First-principles data

formula, space group, method, remark, result, experiment
Lu3InGe4O14, R-3m, r²SCAN, -, high-frequency dielectric constant ε_∞ (r2SCAN) 4.13, -
TlGeBrCl2, Cm, r²SCAN+rVV10, -, magnetic moment 0.00 μB per atom, -
Y2N, I41/amd, r²SCAN, -, largest atomic magnetic moment 0.11 μ_B; saturation magnetization 0.17 T; modulus of the electron spin polarization P(E_F) 34 %, -
rock-salt silver(I) bromide, Fm-3m, r²SCAN, -, E_form -0.46 eV/atom, formation enthalpy -100 kJ/mol (298 K)
potassium metatitanate (K2TiO3), Cmc21, r²SCAN, -, E_form -2.62 eV/atom, K2TiO3 (Cmcm): formation enthalpy -1610 kJ/mol
cotunnite-type lead dibromide, -, r²SCAN+rVV10, -, ε(0) 31.7, "static permittivity 30 (C23, at 0.5 to 1 MHz)"
Lu2IrH2, I4/mmm, r²SCAN, -, mass per unit volume 13.25 g cm⁻³; signed distance to the hull of all other phases (positive above) 4 meV atom⁻¹; cohesive energy per atom 4.95 eV/atom; Fermi-level density of states 0.20 per eV per atom, -
Cs2Ag2Cl, P4/mmm, "r²SCAN, for the best-conducting or the mean polarisation", -, lowest plasmon energy ħω_p (highest-conductivity or averaged polarization) 2.97 eV, -
KBiTi2O6, R3, HSE06, without LO-TO splitting, highest phonon wavenumber at q = 0 (without LO–TO splitting) 850 cm^-1, -
CsGeAs3O6, R3m, r²SCAN, -, mass per unit volume 3.67 g cm⁻³; signed distance to the hull of all other phases (positive above) 75 meV atom⁻¹; cohesive energy per atom 4.15 eV/atom, -
LiBiTe2, P-3m1, r²SCAN, -, m_e* 0.19 m_e, -
Pb2SiO4, R3, r²SCAN, -, theoretical minimum vertical gap between the valence and conduction bands 3.59 eV, -
KLi2ThP2, P-3m1, r²SCAN+rVV10, -, frequency of the highest optical mode at q = 0 neglecting LO–TO splitting 375 cm^-1; lowest optical phonon frequency 28 cm^-1; in-phase vibration frequency of K and its periodic replicas 54 cm^-1, -
ZrSnTe, P4/nmm, PBEsol, -, ω_log 15.4 meV; λ × mean-squared phonon energy 38 meV², -
ScMgAuZn, F-43m, r²SCAN, -, magnetic moment 0.00 μB per atom, -
α-zinc pyrovanadate, C2/c, HSE06, -, theoretical band gap E_g 3.95 eV, -
HgF·H2O, Cmmm, r²SCAN+D4, -, magnetic moment 0.00 μB per atom, -
Li2MgPb3, P-3m1, "r²SCAN, for the best-conducting or the mean polarisation", -, lowest plasmon energy ħω_p (highest-conductivity or averaged polarization) 3.28 eV, -
KCu2S2, Pnnm, "r²SCAN, from the optical spectrum", -, Drude plasma energy ħω_p 1.95 eV, -
Lu2GeS4, C2/m, HSE06, -, theoretical band gap E_g 2.36 eV, -
BaIn2Se, P4/mmm, r²SCAN+rVV10, -, mass per unit volume 5.82 g cm⁻³; signed distance to the hull of all other phases (positive above) 99 meV atom⁻¹; cohesive energy per atom 3.65 eV/atom; Fermi-level density of states 0.23 per eV per atom, -
HgTl3Bi, R3m, PBEsol, -, average linear CTE at 300 K from full quasi-harmonic PBEsol calculations 50.2 ppm/K; proportion of the expansion from γ > 0 modes offset by γ < 0 modes at 300 K in PBEsol 0.0 %; adiabatic temperature rise per unit pressure at 300 K (PBEsol) 19.9 K/GPa, -
gold monoiodide (AuI), P42/ncm, r²SCAN+D4, -, minimum energy spacing between the highest and second-highest valence bands near the band edge 0.00 eV; smallest principal effective mass of holes 0.43 m_e; maximum eigenvalue of the hole effective-mass tensor 3.98 m_e; splitting between the top two valence bands at the VBM 0.00 eV; limited DOS effective mass of electrons 1.37 m_e, -
K4S3Cl2, Cmc21, an optimally tuned hybrid, -, theoretical band gap E_g 4.25 eV, -
lithium calcium silicate (Li2CaSiO4), Pmn21, DD-r²SCANH, -, theoretical band gap E_g 8.91 eV, -
Sc6Ru7Al16, Fm-3m, r²SCAN, -, E_form -0.71 eV/atom, -
LiNpO4, R-3m, r²SCAN, -, E_form -2.54 eV/atom, -
B2 PdAl, -, linear response in PBEsol, -, λ_ep 0.44, -
CaAcSb, I4/mmm, PBEsol, -, magnetic moment 0.00 μB per atom, -
bismuth orthovanadate (BiVO4), Pmn21, r²SCAN, -, signed distance to the hull of all other phases (positive above) 59 meV atom⁻¹, -
CuAlGeTe4, I-4, r²SCAN+rVV10, -, "lattice thermal conductivity along the least conductive direction at 300 K (BTE, r2SCAN) 4.87 W/(m·K); fractional contribution of intermode tunnelling to κ_ph at T = 300 K from the phonon Boltzmann equation in r2SCAN 1 %; ⟨Γ/ω⟩ (phonon BTE, r2SCAN, 300 K) 1.4 %; ratio of largest to smallest principal lattice thermal conductivity at 300 K from the phonon Boltzmann equation at the r²SCAN level 1.15; Λ_50 at 300 K (phonon BTE, r2SCAN) 78.5 nm; r2SCAN-BTE orientationally averaged lattice thermal conductivity at 300 K in the isotopically pure limit 5.50 W/(m·K)", -
SbHCO, Pmn21, r²SCAN, -, volume per atom 12.3 Å3/atom, -